First-principles data

formula; symmetry; case; theory; result
SrCa2LaNi; P4/mmm; -1.5% biaxial strain in the (100) plane; r²SCAN; cell volume per atom 35.7 Å³ per atom
BaCa3O4; P63/mmc; -; GGA-PBEsol; B_0 95 GPa